First-principles data

Compound	System	Theory	Remark	Transition level above valence band of monolayer WSe2 (-2/-3) [eV]
a Se vacancy with added Cl near the interface of amorphous HfO2 on monolayer WSe2	1.6 Å into the monolayer WSe2 from interface 1	r2SCAN+rVV10	one site in one model; one charge is only metastable; its depth differs with its charge; the same calculation in HSE06 missed its lab check	1.54